Calculated properties

At the r²SCAN level, rhombohedral EuBe3Al2O7 (R3m) shows a ΔH_f of -3.12 eV per atom.

At the r²SCAN+rVV10 level, trigonal Mn2PI (P-3m1) shows a magnetic moment of 0.00 μB/atom.